Computed values

With DFT-PBEsol, we obtain for hexagonal zinc gold antimonide (ZnAuSb) in P63mc (biaxially strained by -3% in the (0001) plane) a perpendicular strain ε⊥ along the (0001) normal of 3.725 %.

With hybrid DFT (HSE06), we obtain for trigonal GaAl3SbAs3 in P3m1 (biaxially strained by +1.2% in the (0001) plane) a perpendicular strain ε⊥ along the (0001) normal of -0.502 %.

With DFT (r2SCAN), we obtain for rhombohedral Ga3AlBSb5 in R3m (biaxially strained by +2% in the (0001) plane) a perpendicular strain ε⊥ along the (0001) normal of -0.852 %.

Calculations on trigonal In3GaPAs3 in P3m1 (biaxially strained by +1.5% in the (0001) plane) with DFT (r2SCAN) yield a perpendicular strain ε⊥ along the (0001) normal of -0.704 %.

Calculations on trigonal Ac2SiI2 in P-3m1 (biaxially strained by +2% in the (0001) plane) with rev-vdW-DF2 yield a perpendicular strain ε⊥ along the (0001) normal of -1.807 %.

With DFT (r2SCAN), we obtain for hexagonal ordered Ta0.5Nb0.5Ir3 in P-6m2 (biaxially strained by +1.5% in the (0001) plane) a perpendicular strain ε⊥ along the (0001) normal of -0.828 %.

With DFT (r2SCAN), we obtain for Au9InSn2 in P-6m2 (-1.5% biaxial strain in the (0001) plane) a perpendicular strain ε⊥ along the (0001) normal of 1.983 %.

With DFT-PBEsol, we obtain for Fe2Mn3Pt in P-3m1 (-2.4% biaxial strain in the (0001) plane) a perpendicular strain ε⊥ along the (0001) normal of 1.684 %.